First-principles data

* (2×1) Ge(100) with I on every dimer atom, one each, etch step (*Ge)2(*GeI)GeI + Br(g) → (*Ge)2GeIBr + *GeI• (Br• breaking the Ge-Ge dimer bond), 1.28 nm^2 surface supercell: r²SCAN+rVV10 (remark: its electronic state is in doubt; the etchant has already bound at the start; the saddle may be that of another motion) zero-point correction to the activation barrier (from an intermediate) 0.00 eV
* MgO(111) after surface hydroxylation, with 13.1 OH/nm² in bridging positions, F atom (bonded to 3 Mg of the surface) of reacted WF6 (split into F5OW (with O from the slab, with no bond to the surface) and F (on Mg)), adsorbed at an areal density of 1.09/nm²: HSE06 ΔSCF on r²SCAN+rVV10 geometries (remark: its lab check passed, but had no case like this; other products may be lower) F 1s core ionization energy (relative to the vacuum level of the surface with no adsorbate, calibrated using one experimental peak) 687.38 eV
* second transition state in the aqueous cleavage of the Si-O bond of Si(OH)3-OB(OH)3⁻ (a cluster model of borosilicate glass) by H2F3⁻, 3 further explicit waters, etchant at 1 mol/L, associative path; at this point: H transfer: ωB97M-V/SMD//B3LYP-D4 (remark: continuum solvation is poor at so high a charge) WBI of the Si–O bond to the leaving group 0.50, IAO charge on the central Si atom 1.90 e, IAO atomic charge on the departing O atom -0.84 e
* one scandium atom replacing a host atom in the outermost atomic plane of the stepped (321) face of molybdenum: rev-vdW-DF2 (remark: this method missed its lab check on pure metals) substitutional formation energy E_form (Sc supplied by solid scandium, Mo removed to solid molybdenum) -1.36 eV, segregation energy E_seg with respect to the same type of site at a depth of 4.0 Å (negative if this site is favoured) -1.18 eV
* Ir(CH₂CHCH₂)(CO)₃* → Ir(CH₂CHCH)(CO)₃* + H* on Ir(211) precovered with 7.7 O/nm², cell cross-section 1.82 nm^2: r²SCAN+rVV10//rev-vdW-DF2 (remark: the same calculation in rev-vdW-DF2 missed its lab check on clean surfaces' barriers; an adsorbed state may be short-lived; it may split as it lands; a lower path, on which other bonds change too, may exist; the path may rise further; only an estimate, as no saddle converged) activation energy from the adsorbed reactant 0.75 eV
* interstitial O₂ molecule in amorphous In-Ga-Zn oxide (In:Ga:Zn = 1:3:2), void-adjacent site where it sits as triplet O₂ in charge state 0, neither O bonded to a metal, E_F at the CBM, relative to O₂ gas: r2SCAN meta-GGA (remark: a learned potential made the glass; not checked against measurements, and a related check on crystals missed; without dispersion; one site in one model) energy required to form the defect in charge state -1 -0.18 eV
* the reaction Ti(CH3CH(CH3)O)4* → Ti(CH3CH(CH3)O)3(CH3C(CH3)O)* + H* on Si-terminated C54-TiSi2(111) precovered with 13.2 H per nm², 1.82 nm² cell: harmonic transition-state theory on RPBE//rev-vdW-DF2 (remark: the layer has a lower arrangement that the search missed; the surface itself rearranges; the layer rearranges into a higher form than its reference, and a lower one may exist; the search may have missed a lower arrangement of the layer; may include a further rebuilding of the surface; may be too fast, as any rise to the separated fragments isn't counted) log10(reaction probability per collision from the gas) at 300 °C, site blocking by the layer ignored -30.3
* reaction of RuCl₂(CO)₃ with HI to form RuClI(CO)₃ and HCl in the gas phase: ωB97M-V//ωB97X-D3(BJ) (remark: this method missed its lab check on transition metals' reaction enthalpies) H(products) − H(reactants) at 298 K -31.0 kJ mol⁻¹, ΔG_rxn (100 °C, 1 bar) -31.3 kJ mol⁻¹, ΔG_rxn (200 °C, 1 bar) -31.3 kJ mol⁻¹, ΔG_rxn (300 °C, 1 bar) -31.1 kJ mol⁻¹, ΔG_rxn (400 °C, 1 bar) -31.0 kJ mol⁻¹
* zinc-blende AlAs in F-43m, B on Al's site, neutral: PBEsol (partly with r²SCAN force constants) + T-matrix (remark: not checked against measurements) f_res,min from the phonon scattering phase shifts, sharp or broad resonance 4.2 THz
* amorphous mixed oxide of indium, gallium and zinc in the atomic proportions 1:2:1, Ga atom (bonded to 4 O; 3.07 Å from the defect) at an O vacancy holding one H (charge -1; as H on metal; the missing O was bonded to 1 In, 1 Ga and 1 Zn; nearest metals In at 1.6 Å, Zn at 1.9 Å, Ga at 2.1 Å, Ga at 3.1 Å and Ga at 3.3 Å): r2SCAN meta-GGA (remark: not checked against measurements; a learned potential made the glass; it may ionize in a larger cell; metals trap two of the electrons, and in HSE06 such forms are almost never as stable as charge +1; includes a lasting rearrangement of the glass; without the cell's charged background, about 0.2 eV higher per unit of positive charge; with the core hole its sign may differ) initial-state chemical shift of the Ga 1s binding energy from its mean in the defect-free film -0.13 eV, Ga 1s BE shift (initial state only, same atom, defective minus pristine) 0.05 eV
* La substituting for Hf paired with an O vacancy at the 180° domain wall on (100) in polar orthorhombic (Pca2₁) HfO₂, tetragonal sense reversed at the wall, polar layers in step, q = +1, defect at (0, 0, 0) and (-0.25, -0.25, 0.25) of the non-polar parent cell, 3-fold O, 51 Å²/defect of wall, moving wall with O passing the cation plane: HSE06 on r²SCAN+rVV10 geometries (remark: not checked against measurements) pristine-wall migration barrier for the same area of wall 0.097 eV
* wurtzite GaN in P63mc, Fe on Ga's site next to Zn on Ga's site, charge -1, spin 5/2, about Cs symmetry, nucleus: Ga with 4 N at 1.94 to 1.95 Å, 3.19 Å from the atom with the most spin: r²SCAN on HSE06 geometries (remark: the isotropic part lacks core polarization; in a test radical the isotropic part was over 25% off the all-electron value) ⁶⁹Ga isotropic hyperfine coupling 7.20 MHz, b(⁶⁹Ga) (axial hf term, A∥ = a + 2b) 0.92 MHz